First-principles data

Q: What does PBEsol give for W grain boundary diffusion along the Σ9 (221)[1-10] symmetric tilt boundary in fcc Ir (remark: the same calculation in r2SCAN missed its lab check)?
A: The segregation energy from its most stable site in bulk Ir (negative if bound) is -0.20 eV.